DFT (PBEsol) predicts that hexagonal Pd2Ge (space group P-62m) has a lowest optical-branch frequency at the BZ center (negative for an imaginary mode) of 61.35 1/cm.

DFT (PBEsol) predicts that MgHfNiZn (space group F-43m) (on the lattice of MgHfPtZn) has a lowest optical-branch frequency at the BZ center (negative for an imaginary mode) of 92.28 1/cm.

PET-MAD-S 1.6 (machine-learned potential) gives Ba2CaSb2 (space group P-3m1) a lowest optical-branch frequency at the BZ center (negative for an imaginary mode) of 59.28 1/cm.

PET-OMat-S (machine-learned potential) gives V2WSi6 (vanadium tungsten silicide) (space group C222) a lowest optical-branch frequency at the BZ center (negative for an imaginary mode) of 158.9 1/cm.

r2SCAN meta-GGA predicts that Mn2Ru4Al3In3 intermetallic (space group I4/mmm) has a lowest optical-branch frequency at the BZ center (negative for an imaginary mode) of 61.26 1/cm.

rev-vdW-DF2 gives rock-salt InSe (space group Fm-3m) (+3% uniaxial strain along [001], other dimensions held) a lowest optical-branch frequency at the BZ center (negative for an imaginary mode) of 55.38 1/cm.

HSE12s predicts that Cd3SbClI2 (space group Pm) has a lowest optical-branch frequency at the BZ center (negative for an imaginary mode) of 24.26 1/cm.

HSE06+D3 gives AuPS2 (space group Cm) (ε_[001] = +2.4%, uniaxial) a lowest optical-branch frequency at the BZ center (negative for an imaginary mode) of 93.14 1/cm.